Simulation summary

- hexagonal Ba2Li2CS (#187): PET-MAD-S 1.6 (machine-learned potential) enthalpy of formation -0.53 eV/atom